## the gas-phase addition VOCl3 + Si2H6 → V(SiH3O)(SiH3)Cl3
CCSD(T)//ωB97X-D3(BJ) results
remark: not checked against measurements; its basis overbinds saddles with such heavy atoms, so the barrier is probably too low
activation enthalpy at 298 K (from separated reactants, singlet path): 118.2 kJ/mol

## P-4m2 GaAlAs₂ with 6.8×10²⁰ Si atoms/cm³ occupying 6.25% of the Al positions, ordered alloy, neutral dopants in a periodic supercell, undoped r2SCAN lattice parameters, without SOC
r2SCAN results
remark: the same calculation in HSE06 missed its lab check
computed change in the band gap (undoped host with as many electrons in jellium): -0.003 eV

## amorphous La₂Si₂O₇ network, one H2 molecule, most stable location in one simulation box, center-to-nearest-atom distance in undisturbed glass: 2.59 Å, shortest contact: H···O 2.36 Å
r2SCAN+rVV10 results
remark: not checked against measurements; a learned potential made the glass
solution energy (from the free gas, negative if bound): -0.09 eV
zero-point correction to the solution energy: 0.12 eV

## aluminum arsenide (AlAs) in F4̄3m, Al primary knock-on atom (PKA), coordination 4 As, 144-atom box, 0 K, recoil angle ≈3° to [111] and 3° to a PKA-to-neighbor bond vector, impact parameter b = 0.1 Å for As 2.5 Å ahead
r2SCAN molecular dynamics results
farthest excursion of the struck atom (after a recoil of 20.6 eV): 3.31 Å
farthest excursion of the struck atom (after a recoil of 22.6 eV): 3.72 Å
farthest excursion of the struck atom (after a recoil of 24.8 eV): 5.28 Å